(001) Ca2ErTaO6 surface in P2_1/c, No. 14 | HSE06, as a correction to r2SCAN (remark: from the mean of two faces 1.2 eV apart; about 1.1 eV more on a face of like energy; 4f levels left out) | depth of the HSE06 conduction band minimum below the vacuum level: 0.67 eV | ionization energy (HSE06): 6.41 eV
(110) Lu4Sc4GaAl7O24 surface in P-1, No. 2 | HSE06, as a correction to r2SCAN | depth of the HSE06 conduction band minimum below the vacuum level: 1.31 eV | ionization energy (HSE06): 8.12 eV
Y2WO6 in P212121, (112) surface | HSE06, as a correction to r2SCAN (remark: from the mean of two faces 0.5 eV apart; about 0.4 eV less on a face of like energy) | depth of the HSE06 conduction band minimum below the vacuum level: 2.97 eV | ionization energy (HSE06): 8.07 eV
(001) (H3O)3Cd3(HCl)3I6ClF2 surface in Cm, No. 8 | HSE06, as a correction to r2SCAN+rVV10 (remark: from the mean of two unlike faces) | depth of the HSE06 conduction band minimum below the vacuum level: 3.52 eV
(100) Tl2BaSiS4 surface in P2_1/c, No. 14 | HSE06, as a correction to r2SCAN+rVV10 | depth of the HSE06 conduction band minimum below the vacuum level: 2.38 eV
(010) TlYMgS3 surface in Cmcm, No. 63 | HSE06, as a correction to r2SCAN+rVV10 | depth of the HSE06 conduction band minimum below the vacuum level: 2.32 eV